SiH(NMe2)3, 100 °C; our DFT code (PBE-D3); reaction energy on oxide: -0.71 eV; log10 of the selectivity for oxide: 7.26; log10 of the exposure that coats the hole, in Pa·s: 5.33; log10 of the slower surface's coated share: -6.78
B(iPr)(SMe)2, 250 °C; PySCF (B3LYP, small basis); reaction energy on oxide: -0.52 eV; log10 of the selectivity for oxide: 0.91
trichloro(dimethylamino)germane at 450 °C; our DFT code (PBE-D3); reaction energy on oxide: -0.15 eV; log10 of the selectivity for oxide: 1.04; log10 of the exposure that coats the hole, in Pa·s: 3.31; log10 of the slower surface's coated share: -0.61
tris(dimethylamino)methylsilane at 260 °C; B3LYP-D3(BJ); reaction energy on oxide: -0.87 eV
compound SiH3(NiPr2) at 100 degrees C; our DFT code (PBE-D3); reaction energy on oxide: -0.62 eV; log10 of the slower surface's coated share: -7.53
Ge(iPr)Cl2(N(C(C)C)C(C)CF), 400 °C; B3LYP-D3(BJ); reaction energy on oxide: -0.48 eV
tetrakis(dimethylamido)titanium(IV) at 180 °C; B3LYP-D3(BJ); reaction energy on oxide: -1.09 eV
SiF3(NHMe) at 200 °C; B3LYP-D3(BJ); reaction energy on oxide: -0.60 eV